Calculations on amorphous NiPd with r2SCAN (remark: a learned potential made the glass; some cells are partly ordered; this method failed its lab check) yield a total thermal conductivity at 300 K of 12.7 W/(m K), an electronic thermal conductivity at 300 K of 11.9 W/(m K) and a vibrational thermal conductivity at 300 K of 0.79 W/(m K). Calculations on amorphous CaZrMgP (atomic ratio Ca:Zr:Mg:P = 70:20:5:5) with r2SCAN (remark: a learned potential made the glass; the alloy has partly unmixed; this method failed its lab check) yield a total thermal conductivity at 300 K of 6.18 W/(m K), an electronic thermal conductivity at 300 K of 5.78 W/(m K) and a vibrational thermal conductivity at 300 K of 0.39 W/(m K). Calculations on amorphous Ni$_{7}$W$_{3}$ with r2SCAN (remark: a learned potential made the glass; some cells are partly ordered; this method failed its lab check) yield a total thermal conductivity at 300 K of 5.99 W/(m K), an electronic thermal conductivity at 300 K of 5.33 W/(m K) and a vibrational thermal conductivity at 300 K of 0.66 W/(m K). Calculations on amorphous Ni64B36 with r2SCAN (remark: a learned potential made the glass; this method failed its lab check) yield a total thermal conductivity at 300 K of 6.07 W/(m K), an electronic thermal conductivity at 300 K of 5.15 W/(m K) and a vibrational thermal conductivity at 300 K of 0.93 W/(m K). Calculations on amorphous ZrTiSiP (atomic ratio Zr:Ti:Si:P = 51:16:28:5) with r2SCAN (remark: a learned potential made the glass; this method failed its lab check) yield a total thermal conductivity at 300 K of 4.06 W/(m K), an electronic thermal conductivity at 300 K of 3.55 W/(m K) and a vibrational thermal conductivity at 300 K of 0.51 W/(m K). Calculations on amorphous W68Al14B12Zr6 with r2SCAN (remark: a learned potential made the glass; this method failed its lab check) yield a total thermal conductivity at 300 K of 4.68 W/(m K), an electronic thermal conductivity at 300 K of 4.14 W/(m K) and a vibrational thermal conductivity at 300 K of 0.54 W/(m K). With r2SCAN, we obtain for amorphous Ni63Si20B17 (remark: a learned potential made the glass; this method failed its lab check) a total thermal conductivity at 300 K of 5.31 W/(m K), an electronic thermal conductivity at 300 K of 4.49 W/(m K) and a vibrational thermal conductivity at 300 K of 0.82 W/(m K). Calculations on amorphous WNbB (atomic ratio W:Nb:B = 57:12:31) with r2SCAN (remark: a learned potential made the glass; this method failed its lab check) yield a total thermal conductivity at 300 K of 4.93 W/(m K), an electronic thermal conductivity at 300 K of 4.40 W/(m K) and a vibrational thermal conductivity at 300 K of 0.53 W/(m K). Calculations on amorphous W67N28P5 with r2SCAN (remark: a learned potential made the glass; this method failed its lab check) yield a total thermal conductivity at 300 K of 4.06 W/(m K), an electronic thermal conductivity at 300 K of 3.54 W/(m K) and a vibrational thermal conductivity at 300 K of 0.52 W/(m K). Calculations on amorphous ZrCu (atomic ratio Zr:Cu = 62:38) with r2SCAN (remark: a learned potential made the glass; this method failed its lab check) yield a total thermal conductivity at 300 K of 5.15 W/(m K), an electronic thermal conductivity at 300 K of 4.51 W/(m K) and a vibrational thermal conductivity at 300 K of 0.64 W/(m K). With r2SCAN, we obtain for amorphous Ni50Zr50 (remark: a learned potential made the glass; this method failed its lab check) a total thermal conductivity at 300 K of 5.00 W/(m K), an electronic thermal conductivity at 300 K of 4.35 W/(m K) and a vibrational thermal conductivity at 300 K of 0.65 W/(m K). Calculations on amorphous AlYNi (atomic ratio Al:Y:Ni = 88:6.4:5.6) with r2SCAN (remark: a learned potential made the glass; this method failed its lab check) yield a total thermal conductivity at 300 K of 13.2 W/(m K), an electronic thermal conductivity at 300 K of 12.4 W/(m K) and a vibrational thermal conductivity at 300 K of 0.78 W/(m K). With r2SCAN, we obtain for amorphous MoSi (atomic ratio Mo:Si = 67:33) (remark: a learned potential made the glass; some cells are partly ordered; this method failed its lab check) a total thermal conductivity at 300 K of 5.29 W/(m K), an electronic thermal conductivity at 300 K of 4.62 W/(m K) and a vibrational thermal conductivity at 300 K of 0.68 W/(m K). Calculations on amorphous W$_{3}$B$_{2}$ with r2SCAN (remark: a learned potential made the glass; this method failed its lab check) yield a total thermal conductivity at 300 K of 4.90 W/(m K), an electronic thermal conductivity at 300 K of 4.36 W/(m K) and a vibrational thermal conductivity at 300 K of 0.54 W/(m K). Calculations on amorphous ZrY (atomic ratio Zr:Y = 61:39) with r2SCAN (remark: a learned potential made the glass; some cells are partly ordered; this method failed its lab check) yield a total thermal conductivity at 300 K of 4.36 W/(m K), an electronic thermal conductivity at 300 K of 3.84 W/(m K) and a vibrational thermal conductivity at 300 K of 0.52 W/(m K). With r2SCAN, we obtain for amorphous Ni$_{7}$Pd$_{3}$ (remark: a learned potential made the glass; some cells are partly ordered; this method failed its lab check) a total thermal conductivity at 300 K of 13.0 W/(m K), an electronic thermal conductivity at 300 K of 12.1 W/(m K) and a vibrational thermal conductivity at 300 K of 0.87 W/(m K).